Within DFT (r2SCAN), Fe2 Nb1 V3 (P4/mmm) (remark: doubtful) is found to have a bulk modulus B_0 of 126 GPa.